Simulation summary

Formula	Space group	Case	Method	Remark	Result
Hg5ZnSe2Te4	P3m1	constrained to the Cd5ZnSe2Te4 lattice	PET-OMAD-S (machine-learned potential)	without LO-TO splitting	highest phonon wavenumber at q = 0 (without LO–TO splitting) 187 cm-1
Fr2CsScF6	I4/m	-	DD-r2SCANH	-	calculated energy gap 10.9 eV
Sc2InN3	Immm	uniaxial strain ε = +3% along [100]	PET-OMAD-S (machine-learned potential)	-	elastic strain energy 10.26 meV/atom; uniaxial stress (+ tensile, − compressive) 9.301 GPa
Ga4AlPSb4	R3m	-	PET-MAD-S 1.6 (machine-learned potential)	-	volume 27 Å³ per atom
PdIn2	I4/mcm	+1.6% biaxial strain in the (100) plane, other dimensions held	MACE-MPA-0 (machine-learned potential)	-	lowest zone-center optical phonon frequency (negative if imaginary) 62.20 cm-1
AgInSn2	P4/mmm	-	WC	-	lowest zone-center optical phonon frequency (negative if imaginary) 29.16 cm-1
ScAlCO	P6_3mc	uniaxial strain ε = +1.6% along [1-100]	r2SCAN	without LO-TO splitting	highest phonon wavenumber at q = 0 (without LO–TO splitting) 828 cm-1
Y3Bi5O4	C2	constrained to the Y3Sc5O4 lattice	r2SCAN	-	density of states N(E) averaged over approximately E_F ± 0.4 eV 0.219 states/eV per atom
La3CuN	P4/mmm	-	WC	doubtful	density of states N(E) averaged over approximately E_F ± 0.2 eV 0.793 states/eV per atom
LaSn2	P-3m1	-	HSE06	-	volume 30 Å³ per atom
ordered Sn0.4Ge0.3Si0.3	R3m	-	MS2	doubtful: it includes the strain energy of another functional's geometry	formation energy 0.2 eV atom⁻¹
Cs2K2BeBi2	R-3m	-	PBEsol	doubtful	average electronic part of the relative permittivity 5.602; average lattice thermal conductivity at 300 K 0.373 W/m-K; phonon thermal conductivity κ_ph in the plane normal to c at 300 K 0.371 W/m-K; κ_L along the c axis at 300 K 0.379 W/m-K; orientation-averaged phonon thermal conductivity at 300 K for isotopically pure material 0.373 W/m-K; orientationally averaged refractive index in the long-wavelength limit 2.367